{"formula": "m-HfO2(-111) fluorinated to 18.3 F per nm²", "case": "reaction Hf(OCH3)2* + 2 F* → Hf vacancy + HfF2(OCH3)2(g) at a top Hf atom (originally bonded to 6 F; already out on the surface, 6.3 Å from its lattice site), 1.31 nm² supercell with the surface rebuilt", "xc": "r2SCAN+rVV10", "remark": "not checked against measurements; includes a rearrangement of the surface; the surface has many rebuilt forms, and lower ones may exist; the surface is metastable, as it has a lower form", "etch product desorption energy [eV]": 3.22}
{"formula": "α-AlF3(11-20) slab", "case": "reaction AlBr3* → Al vacancy + AlBr3(g) at a top Al atom (originally bonded to 5 F), in-plane supercell area: 1.39 nm2", "xc": "RPBE//r2SCAN+rVV10", "remark": "not checked against measurements; a state may be metastable", "etch product desorption energy [eV]": 0.59}